Computed values

| formula | space group | case | functional | result |
|---|---|---|---|---|
| (101)-oriented MoCrO4F surface | P4/nmm | terminated by half a layer of O, with half a layer of F, half a layer of O and Mo beneath | r2SCAN+U | magnetization integrated within the sphere around each topmost Cr atom 2.27 μB |
| (10-10)-oriented Hf surface | P63/mmc | terminated by half a layer of Hf, with Hf beneath | r²SCAN | outward relaxation of surface Hf atoms relative to the slab center -0.28 Å |